## O on N's site in a stack of monoclinic HfO2(001) between TiN(111) electrodes, 0.8 Å from the electrode's outermost atomic layer at interface 1, bonded to 6 Ti, 6.3×10¹³ cm⁻²
hybrid DFT (HSE06) results
remark: one site in one model; the defect moves or rebonds away from this site
qB(O), the net Bader charge: -1.41 e

## zinc-blende boron phosphide, oxygen dopant on a phosphorus site (OP)
DFT (r2SCAN) results
remark: this charge state isn't settled
Q_Bader(O), q = -1: -1.54 e

## O on N's site in a stack of amorphous Al2O3 between TiN(001) electrodes, 4.2 Å inside the electrode from interface 1, at a site bonded to 6 Ti, 8.6×10¹³ per cm²
DFT (PBEsol) results
remark: one site in one model
qB(O), the net Bader charge: -1.40 e

## O on N's site in a stack of amorphous ZrO2 between TiN(001) electrodes with 5.2 more O per nm², in the electrode's outer plane at interface 1, at a site bonded to 5 Ti, 8.6×10¹³ per cm²
hybrid DFT (HSE06) results
remark: one site in one model
qB(O), the net Bader charge: -1.38 e

## interstitial O in a stack of monoclinic HfO2(010) between W(110) electrodes with 5.6 more O per nm², embedded 3.5 Å in the electrode at interface 1, 9.4×10¹³ cm⁻²
DFT (PBEsol) results
remark: one site in one model
qB(O), the net Bader charge: -1.28 e

## interstitial O in a stack of orthorhombic Hf0.5Zr0.5O2 between TiN(111) electrodes, embedded 2.6 Å in the electrode at interface 1, 6.3×10¹³ cm⁻²
hybrid DFT (HSE06) results
remark: one site in one model; only metastable here; run without spin
qB(O), the net Bader charge: -1.24 e

## N site occupied by O in a stack of amorphous SiO2 between two TaN(001) contacts with an extra 4.0 O per nm², at a depth of 3.5 Å into the electrode from interface 2, bonded to 6 Ta, 8.0×10¹³ cm⁻²
LAK results
remark: one site in one model; the defect moves or rebonds away from this site
qB(O), the net Bader charge: -1.33 e

## interstitial O in a stack of amorphous SiO2 between TiN(001) electrodes with 1.7 more O per nm², 2.2 Å inside the electrode from interface 1, 8.6×10¹³ per cm²
DFT (PBEsol) results
remark: one site in one model; the defect moves or rebonds away from this site
qB(O), the net Bader charge: -1.37 e

## c-boron nitride, oxygen dopant on a nitrogen site (ON)
DFT (r2SCAN) results
Q_Bader(O), q = +1: -1.57 e

## 4H-silicon carbide, interstitial oxygen (O_i)
DFT (r2SCAN) results
Q_Bader(O), q = 0: -1.48 e
Q_Bader(O), q = -2: -1.79 e

## rutile magnesium fluoride, interstitial oxygen (O_i)
DFT (r2SCAN) results
remark: the guest may have taken a host atom's site
Q_Bader(O), q = -2: -1.67 e